First-principles data

Q: What does r²SCAN give for LuRbO₂ in P6₃/mmc?
A: The lowest optical phonon at the zone centre (negative if imaginary) is 40.35 cm⁻¹, the mean electronic relative permittivity is 3.558, the long-wavelength refractive index (mean over directions) is 1.886 and the birefringence (extraordinary less ordinary index) is -0.094.

Q: What does PBEsol give for ThNBr in P4/nmm (-0.5% biaxial strain in the (001) plane) (remark: doubtful: it relaxed to a cell whose proportions differ from the given one's by over 8%)?
A: The lowest optical phonon at the zone centre (negative if imaginary) is 79.75 cm⁻¹.

Task: estimate the HISS result for La4O in Pm-3m (-0.8% biaxial strain in the (110) plane).
Answer: lowest optical phonon at the zone centre (negative if imaginary) 73.87 cm⁻¹

Task: estimate the r²SCAN result for MgAgSbO₄ in I-4.
Answer: lowest optical phonon at the zone centre (negative if imaginary) 56.83 cm⁻¹

Task: estimate the EAM (force field) result for Al₄CuTi₅ in P4/mmm.
Answer: lowest optical phonon at the zone centre (negative if imaginary) 42.73 cm⁻¹

Task: estimate the r²SCAN result for NbCrSr₂O₆ in C2/m (+2% uniaxial strain along [010]) (remark: not the ground state).
Answer: lowest optical phonon at the zone centre (negative if imaginary) -39.66 cm⁻¹

Q: What does SevenNet-l3i5 (machine-learned potential) give for Cs₂H₂SSe in Pm (remark: doubtful: it relaxed to a cell whose proportions differ from the given one's by over 8%)?
A: The lowest optical phonon at the zone centre (negative if imaginary) is 25.22 cm⁻¹.

Task: estimate the SevenNet-l3i5 (machine-learned potential) result for ZnCaSi in I4₁md.
Answer: lowest optical phonon at the zone centre (negative if imaginary) 88.23 cm⁻¹

Task: estimate the LDA result for Al₂In₂SbAs₃ in P-4m2 (+0.75% uniaxial strain along [001]).
Answer: lowest optical phonon at the zone centre (negative if imaginary) 36.26 cm⁻¹

Task: estimate the SevenNet-l3i5 (machine-learned potential) result for SrLi2O2 in I41/amd.
Answer: lowest optical phonon at the zone centre (negative if imaginary) -71.96 cm⁻¹

Task: estimate the r²SCAN result for alpha-PbO₂ in Pbcn (+1.2% shear strain between [001] and [100]).
Answer: lowest optical phonon at the zone centre (negative if imaginary) 82.44 cm⁻¹

Q: What does MACE-MPA-0 (machine-learned potential) give for A15 V₃As?
A: The lowest optical phonon at the zone centre (negative if imaginary) is 80.81 cm⁻¹.

Q: What does PBEsol give for Sn₄C₅ in I4/m?
A: The lowest optical phonon at the zone centre (negative if imaginary) is 109.8 cm⁻¹.

Task: estimate the PBEsol result for RhScLiP in F-43m.
Answer: lowest optical phonon at the zone centre (negative if imaginary) 197.8 cm⁻¹, mean electronic relative permittivity 17.74, long-wavelength refractive index (mean over directions) 4.212 and birefringence (extraordinary less ordinary index) 0.000

Task: estimate the r²SCAN result for CrTa₄ in R-3m.
Answer: lowest optical phonon at the zone centre (negative if imaginary) 124.2 cm⁻¹

Task: estimate the PBEsol result for In₂S₃ in Imm2 (+2% uniaxial strain along [100], other dimensions held).
Answer: lowest optical phonon at the zone centre (negative if imaginary) 41.27 cm⁻¹